Simulation summary

## Sr3Mn2WO9 (space group P-3m1)
r2SCAN+U results
average Sr Bader charge: 1.64 e
average Mn Bader charge: 1.81 e
average W Bader charge: 3.17 e
average O Bader charge: -1.30 e